{"compound": "the reactant complex of the gas-phase protolysis Si(CH3)3(N(CH3)2) + CH3C(O)OH → Si(CH3)2(N(CH3)2)(OC(CH3)(O)) + CH4", "system": "singlet", "method": "ωB97X-D3(BJ)", "distance between the H and C atoms that become bonded in the reaction [Å]": 3.04, "MBO of the H–C bond that forms in the reaction": 0.00}
{"compound": "ZnEt2 adsorbed on bare WC(0001), ending in W", "system": "non-dissociative adsorption, θ = 1.14 nm⁻²", "method": "rev-vdW-DF2", "remark": "at best metastable, as a reacted form is lower in r2SCAN+rVV10", "shortest Zn-W bond length between adsorbate and surface [Å]": 2.60}